r2SCAN+rVV10 run on hydroxylated anatase-phase TiO2 (001), terminal OH site density 4.7 per nm², reaction O-H* + GaMe3 → O-GaMe2* + CH4 (first ligand exchange), 1.28 nm² simulation cell (remark: not checked against measurements) finished: pre-reaction adsorption energy, negative when bound = -0.94 eV, reaction energy with both reactants and products at infinite separation = -1.57 eV, reaction energy from separated reactants to separated products, best site found = -2.17 eV, E_rxn with the gaseous product still adsorbed, relative to the separated reactants = -1.80 eV, E_des of the gaseous product = 0.23 eV
HSE06-D3(BJ)//r2SCAN+rVV10 run on rutile-SnO2(110), adsorbate-free, reaction Hf(NMe2)4 → Hf(NMe2)3* + NMe2* (dissociative adsorption), 1.29 nm² simulation cell (remark: not checked against measurements; an electron probably moves on adsorption; charge probably enters the slab's conduction band, so it's sensitive to the k-mesh and method; its electronic state is in doubt; sensitive to the slab's thickness; the surface has already gained unpaired spins) finished: pre-reaction adsorption energy, negative when bound = -4.34 eV
r2SCAN+rVV10 run on H-terminated Ge(110) (one H per surface Ge atom), etch step Br2(g) → Br (on a further Ge) + Br (on the site's own Ge), with the surface's Ge-Ge and Ge-Ge parted, and Ge-H formed (the first reaction of Br2 near the Ge-Ge chain bond of (*Ge)(*GeH)2GeH), lateral cell size: 1.36 nm² (remark: not checked against measurements) finished: initial-state adsorption energy E_ad (negative for binding) = -0.37 eV, E(product) − E(separated reactants) = -0.71 eV
rev-vdW-DF2//r2SCAN+rVV10 run on clean GaP(110), reaction H2S(g) → SH* + H* (dissociative adsorption; SH goes to the Ga atom and H to the P atom) at two bonded surface atoms (bare Ga and bare P), 1.25 nm² cell (remark: not checked against measurements) finished: reactant E_ad (negative for exothermic adsorption) = -0.88 eV, energy of reaction from isolated reactants to product = -1.13 eV
RPBE//r2SCAN+rVV10 run on TiN(111) with a full monolayer of NH in the next-layer N positions, reaction N-H* + SiH2Cl2 → N-SiH2Cl* + HCl (first ligand exchange), 0.93 nm² simulation cell (remark: not checked against measurements) finished: pre-reaction adsorption energy, negative when bound = 0.20 eV, reaction energy with both reactants and products at infinite separation = 0.20 eV, E_rxn with the gaseous product still adsorbed, relative to the separated reactants = 0.29 eV, E_des of the gaseous product = -0.09 eV
RPBE//r2SCAN+rVV10 run on GaN(10-10), otherwise clean, with a single Mg in the closest top site of the same kind not bonded to the site, reaction NH3(g) + CH3* → NH2* + CH4(g) (exchange with a surface group; the molecule's H atom bonds to the surface group's C atom, and the rest of the molecule stays on the surface) at a surface Ga atom, neighbouring N site occupied by H, cell area 1.32 nm² (remark: not checked against measurements) finished: pre-reaction adsorption energy, negative when bound = -0.95 eV, reaction energy with both reactants and products at infinite separation = -0.48 eV, E_rxn with the gaseous product still adsorbed, relative to the separated reactants = -0.49 eV, E_des of the gaseous product = 0.02 eV
r2SCAN+rVV10 run on TiC(100) at zero adsorbate coverage, etch step CH3F(g) → CH3 (on 1 Ti) + F (on 1 Ti) (CH3F breaking its C-F bond), in-plane supercell area: 1.21 nm2 (remark: not checked against measurements) finished: binding energy of the reactant on the surface before reaction (negative if bound) = -0.47 eV, E(product) − E(separated reactants) = 0.34 eV, net energy change ΔE from infinitely separated reactants to the lowest-energy product structure found for the same dissociation (whether or not bonded as in the equation) = -1.77 eV
r2SCAN+rVV10 run on clean InN (10-10), reaction NH3(g) → NH2* + H* (dissociative adsorption; NH2 goes to the In atom and H to the N atom) at two top atoms that face each other across a trough (bare In and bare N), 1.61 nm² simulation cell (remark: not checked against measurements) finished: pre-reaction adsorption energy, negative when bound = -1.47 eV, energy of the product relative to the separated reactants = -1.67 eV
ωB97M-V//r2SCAN+rVV10 run on GaN(10-10) surface, no adsorbates or surface termination groups, reaction NH3 → NH2* + H* (dissociative adsorption), 0.99 nm² simulation cell (remark: not checked against measurements) finished: pre-reaction adsorption energy, negative when bound = -1.60 eV, energy of the product relative to the separated reactants = -1.69 eV, reaction energy relative to the separated reactants, product at the best site found = -2.15 eV
HSE06-D3(BJ)//r2SCAN+rVV10 run on (0001) surface of β-Si3N4 with 6.0 NH2 nm⁻² and 6.0 NH nm⁻², etch step (*N)2Si(OH)2 + H3PO4(g) → (*N)Si(OH)2(OPO(OH)2)···*NH (H3PO4 adding across the Si-N back bond; once the site has reacted with 1 H2O; the site also has a dative bond to *NH2), in-plane supercell area: 1.50 nm2 (remark: not checked against measurements; a proton is already shared or passed in the adsorbed state) finished: binding energy of the reactant on the surface before reaction (negative if bound) = -1.55 eV
RPBE//r2SCAN+rVV10 run on clean GaSb(110), reaction H2S(g) → SH* + H* (dissociative adsorption; SH goes to the Ga atom and H to the Sb atom) at two bonded surface atoms (bare Ga and bare Sb), 1.58 nm² cell (remark: not checked against measurements) finished: pre-reaction adsorption energy, negative when bound = -0.20 eV, energy of the product relative to the separated reactants = -0.20 eV
ωB97M-V//r2SCAN+rVV10 with a CCSD(T) cluster correction run on amorphous SiO2 with 4.1×10¹⁴ F atoms/cm², ligand transfer F* + AlCl2(CH3) → Cl* + AlFCl(CH3), which hands Cl to a top Si atom (originally bonded to 3 O and 1 F), in-plane supercell area: 1.45 nm2 (remark: not checked against measurements; one patch of a glass that a learned potential made; the surface is metastable, as it has a lower form) finished: binding energy of the reactant on the surface before reaction (negative if bound) = -0.82 eV, energy of the separated products relative to the separated reactants = 0.34 eV, energy change from the separated reactants to the products as adsorbed, desorption not included = -0.72 eV, desorption energy (E_des) of the gas-phase product = 1.05 eV
RPBE//r2SCAN+rVV10 run on Si(100)-(2×1), with one H on each dimer atom, etch step (*Si)2SiCl2 + Cl2(g) → (*Si)SiCl3 + *SiCl (Cl2 breaking the Si-Si back bond; once the site has reacted with 1 HCl), 1.18 nm² cell (remark: not checked against measurements) finished: binding energy of the reactant on the surface before reaction (negative if bound) = 0.14 eV
HSE06-D3(BJ)//r2SCAN+rVV10 run on pristine (110) facet of rutile-phase GeO2, etch step *GeF3 + HF(g) → *GeF3-F + H (on 1 O) (HF splitting its H-F bond; once the site has reacted with 3 HF), lateral cell size: 1.07 nm² (remark: not checked against measurements; sensitive to the slab's thickness) finished: initial-state adsorption energy E_ad (negative for binding) = -0.47 eV, E(product) − E(separated reactants) = -1.12 eV
rev-vdW-DF2//r2SCAN+rVV10 run on diamond(100)-(2×1) surface whose dimer atoms each carry one F, etch step (*C)2(*CF)CF + F(g) → (*C)(*CF)CF2 + *C• (F• breaking the C-C back bond), in-plane supercell area: 1.01 nm2 (remark: not checked against measurements) finished: binding energy of the reactant on the surface before reaction (negative if bound) = -0.11 eV, E(product) − E(separated reactants) = 1.55 eV
RPBE//r2SCAN+rVV10 run on hydroxylated monoclinic HfO2(-111), with 2.3 terminal OH and 2.3 bridging OH per nm², reaction O-TaCl4* + H2O → O-TaCl3(OH)* + HCl (co-reactant's ligand exchange; following O-H* + TaCl5 → O-TaCl4* + HCl; the grafted Ta is bonded to two O of the surface), 1.31 nm² cell (remark: not checked against measurements; includes a rearrangement of the surface; the reference surface relaxed to a lower form; the surface rearranged as it relaxed) finished: reactant E_ad (negative for exothermic adsorption) = -0.86 eV
RPBE//r2SCAN+rVV10 run on bare InP(110), reaction In(CH3)3(g) → In(CH3)2* + CH3* (dissociative adsorption; In(CH3)2 goes to the P atom and CH3 to the In atom) at two bonded surface atoms (bare In and bare P), computational cell spanning 1.47 nm^2 (remark: not checked against measurements) finished: reactant E_ad (negative for exothermic adsorption) = -0.07 eV
rev-vdW-DF2//r2SCAN+rVV10 run on bare (111) surface of cubic bixbyite Y2O3, etch step *YCl + HCl(g) → *YCl-Cl + H (on 1 O) (HCl splitting its H-Cl bond; once the site has reacted with 1 HCl), lateral cell size: 1.94 nm² (remark: not checked against measurements) finished: initial-state adsorption energy E_ad (negative for binding) = -0.33 eV, E(product) − E(separated reactants) = -1.45 eV
HSE06-D3(BJ)//r2SCAN+rVV10 run on hydroxylated ZrO2(001) of the monoclinic phase, with 7.5 bridging OH groups per nm², reaction O-Ti(NMe2)3* + H2O → O-Ti(NMe2)2(OH)* + HNMe2 (co-reactant's ligand exchange; following O-H* + Ti(NMe2)4 → O-Ti(NMe2)3* + HNMe2; the grafted Ti is bonded to two O and one OH of the surface), computational cell spanning 1.07 nm^2 (remark: not checked against measurements) finished: reactant E_ad (negative for exothermic adsorption) = -0.79 eV, E_rxn (non-interacting reactants to non-interacting products) = -0.51 eV, overall reaction energy at the most favourable site found (isolated reactants → isolated products) = -0.78 eV, net energy change for adsorption plus surface reaction, starting from separated reactants and excluding product desorption = -1.55 eV, desorption energy E_des of the gaseous product = 1.03 eV
RPBE//r2SCAN+rVV10 run on (111) surface of CaF2, ligand transfer F* + AlCl(CH3)2 → CH3* + AlFCl(CH3), which hands CH3 to a top Ca atom (originally bonded to 7 F), in-plane supercell area: 1.52 nm2 (remark: not checked against measurements) finished: binding energy of the reactant on the surface before reaction (negative if bound) = -0.61 eV, energy of the separated products relative to the separated reactants = 1.32 eV
r2SCAN+rVV10 run on bare cubic TaN(100), distorted, reaction BH3 → BH2* + H* (dissociative adsorption), 1.54 nm² simulation cell (remark: not checked against measurements; its electronic state is in doubt; the ideal slab's distortion is peculiar to this cell) finished: pre-reaction adsorption energy, negative when bound = -2.86 eV, reaction energy relative to the separated reactants, product at the best site found = -2.22 eV
ωB97M-V//r2SCAN+rVV10 run on clean InAs(111)B-(2×2) surface, reaction SiH4(g) → SiH3* + H* (dissociative adsorption) at two atoms of one trimer (bare As and bare As), 1.92 nm² simulation cell (remark: not checked against measurements) finished: pre-reaction adsorption energy, negative when bound = -0.36 eV
rev-vdW-DF2//r2SCAN+rVV10 run on clean AlAs(110), reaction Te(C2H5)2(g) → TeC2H5* + C2H5* (dissociative adsorption; TeC2H5 goes to the As atom and C2H5 to the Al atom) at two bonded surface atoms (bare Al and bare As), 1.36 nm² cell (remark: not checked against measurements) finished: reactant E_ad (negative for exothermic adsorption) = -1.46 eV, energy of reaction from isolated reactants to product = -1.56 eV
RPBE//r2SCAN+rVV10 run on β-ZrF4 (-111) surface, ligand transfer F* + In(CH3)3 → CH3* + InF(CH3)2, which hands CH3 to a top Zr atom (originally bonded to 6 F), in-plane supercell area: 1.80 nm2 (remark: not checked against measurements; a ligand has nearly transferred in the adsorbed state) finished: binding energy of the reactant on the surface before reaction (negative if bound) = 0.56 eV
rev-vdW-DF2//r2SCAN+rVV10 run on hydroxylated α-Al2O3(0001), with 15.3 bridging OH per nm², reaction OH* + H2O2 → OOH* + H2O (surface group's replacement), 1.37 nm² cell (remark: not checked against measurements) finished: reactant E_ad (negative for exothermic adsorption) = -0.77 eV, overall reaction energy at the most favourable site found (isolated reactants → isolated products) = -0.36 eV
ωB97M-V//r2SCAN+rVV10 run on clean GaAs(111)B-2×2, reaction HCl(g) → Cl* + H* (dissociative adsorption) at two atoms of one trimer (bare As and bare As), 1.66 nm² cell (remark: not checked against measurements) finished: pre-reaction adsorption energy, negative when bound = -0.28 eV, energy of the product relative to the separated reactants = 1.21 eV, reaction energy relative to the separated reactants, product at the best site found = 1.21 eV
HSE06-D3(BJ)//r2SCAN+rVV10 run on chlorine-covered germanium (001) 2×1 surface, reaction PH3(g) + Cl* → PH2* + HCl(g) (exchange with a surface group; the two bonds swap partners) at a surface Sn atom next to Ge, 2.56 nm² simulation cell (remark: not checked against measurements) finished: pre-reaction adsorption energy, negative when bound = -0.32 eV, reaction energy with both reactants and products at infinite separation = 0.07 eV, E_rxn with the gaseous product still adsorbed, relative to the separated reactants = -0.02 eV, E_des of the gaseous product = 0.10 eV
HSE06-D3(BJ)//r2SCAN+rVV10 run on clean InSb(110), reaction PH3(g) → PH2* + H* (dissociative adsorption; PH2 goes to the In atom and H to the Sb atom) at two bonded surface atoms (bare In and bare Sb), 1.80 nm² cell (remark: not checked against measurements) finished: pre-reaction adsorption energy, negative when bound = -0.80 eV, energy of the product relative to the separated reactants = -0.37 eV
RPBE//r2SCAN+rVV10 run on OH-terminated β-Ga2O3(010) with 5.8 terminal OH/nm² plus 5.8 bridging OH/nm², reaction O-InEt2* + H2O → O-InEt(OH)* + C2H6 (co-reactant's ligand exchange; following O-H* + InEt3 → O-InEt2* + C2H6; the grafted In is bonded to one O and two OH of the surface), 1.37 nm² simulation cell (remark: not checked against measurements) finished: pre-reaction adsorption energy, negative when bound = -0.21 eV, reaction energy with both reactants and products at infinite separation = -1.26 eV, reaction energy from separated reactants to separated products, best site found = -1.99 eV, E_rxn with the gaseous product still adsorbed, relative to the separated reactants = -1.05 eV, E_des of the gaseous product = -0.20 eV
r2SCAN+rVV10 run on bare (111) surface of cubic bixbyite In2O3, etch step CCl4(g) → CCl3 (near the surface, with no covalent bond to it) + Cl (on 2 In), where the CCl3 is held as a cation (CCl4 breaking its C-Cl bond), lateral cell size: 1.78 nm² (remark: not checked against measurements) finished: initial-state adsorption energy E_ad (negative for binding) = -0.89 eV, E(product) − E(separated reactants) = -0.49 eV
HSE06-D3(BJ)//r2SCAN+rVV10 run on otherwise clean AlSb(110), reaction H2(g) + CH3* → H* + CH4(g) (exchange with a surface group; the molecule's H atom bonds to the surface group's C atom, and the rest of the molecule stays on the surface) at a surface Al atom, a neighbouring Sb bears H, 1.61 nm² cell (remark: not checked against measurements) finished: pre-reaction adsorption energy, negative when bound = -0.14 eV, reaction energy with both reactants and products at infinite separation = 0.12 eV, reaction energy from separated reactants to separated products, best site found = -0.18 eV, E_rxn with the gaseous product still adsorbed, relative to the separated reactants = -0.15 eV, E_des of the gaseous product = 0.27 eV
HSE06-D3(BJ)//r2SCAN+rVV10 run on fluorine-terminated 4H-SiC(000-1) with one C-F bond per top-layer C atom, etch step (*Si)3CF + H(g) → (*Si)2CHF + *Si• (H• breaking the C-Si back bond, from the C side), lateral cell size: 0.98 nm² (remark: not checked against measurements; on the hexagonally stacked one of this polytype's two terraces) finished: initial-state adsorption energy E_ad (negative for binding) = -0.03 eV, E(product) − E(separated reactants) = 0.12 eV, reaction energy at the most favourable site found (product relative to separated reactants) = -0.27 eV